DFT results

Formula  Space group  System  Functional  Remark  Net moment [μB/atom]
CrSb3SeS7  No. 160  -  revTPSS  -  0.15
HfZrCo2Ni2In2  No. 115  -  r²SCAN+rVV10  -  0.49
FeCoNi2  No. 164  -  DFT (LDA)  -  1.32
MgSc2Mn  No. 123  -  hybrid DFT (HSE06)  -  0.86
BaFeP  No. 129  (101) slab, thickness t = 10.6 Å  DFT (PBEsol)  -  0.14
Rb2RhF6  P-3m1  -  DFT (PBEsol)  -  0.11
Ba2CaFeO6  No. 225  (110) slab, thickness t = 5.8 Å  HSE12s  -  0.20
Li2UN2  No. 164  (11-20) slab, thickness t = 8.6 Å  DFT (r2SCAN)  -  0.40
wolframite-type ferric vanadate  No. 13  (001) slab, thickness t = 9.5 Å  TASK  not the ground state  0.83
ErH3O3  P63/m  (0001) surface, 5.2 Å film  DFT (PBEsol)  not the ground state  0.43
Cs2TlMnCl6  No. 225  -  r²SCAN+SOC  -  0.40
MoTlOCl4  No. 5  nanosheet, layer number N = 1  r²SCAN+rVV10  -  0.14